DFT results

compound & space group & case & theory & remark & result \\
\hline
Cd3MgO4 & No. 47 & +3% biaxial strain in the (001) plane & HSE12s & - & calculated min. direct gap 1.524 eV \\
MoSrSe4 & No. 141 & - & PBEsol & - & calculated min. direct gap 0.564 eV \\
Al3GaInP5 & No. 160 & +1.2% biaxial strain in the (0001) plane & PBEsol & - & calculated min. direct gap 1.194 eV \\
Ga2AuAgS4 & No. 17 & - & HSE06 & - & calculated min. direct gap 1.547 eV \\
Zn3Cd2S4Te & No. 160 & - & r2SCAN & doubtful: the gap is so narrow that the bands may be crossed or inverted & calculated min. direct gap 0.027 eV \\
Na3Ba3P2Bi & No. 189 & at 3 GPa & HSE06 & - & calculated min. direct gap 1.327 eV; harmonic mean of the directional hole effective masses 0.352 m₀ \\
CuKCs4O2Se & No. 123 & - & evGW0@r²SCAN & - & calculated min. direct gap 2.175 eV \\
Cs2NiBrCl5 & I4mm & +2.4% biaxial strain in the (001) plane & MS0 & - & calculated min. direct gap 1.213 eV \\
Si7Ge2Sn5 & No. 160 & at 3 GPa & HSE06 & - & calculated min. direct gap 0.509 eV \\
BiCuRb5Sb & No. 160 & - & PBEsol & - & calculated min. direct gap 0.647 eV \\
TaCs3Se4 & No. 121 & - & HSEsol & - & calculated min. direct gap 3.101 eV \\
AlAgGeS4 & No. 82 & +1% uniaxial strain along [001] & HSE06 & - & calculated min. direct gap 3.435 eV; harmonic mean of the directional hole effective masses 1.300 m₀; median photon energy hν for optical transitions 6.895 eV \\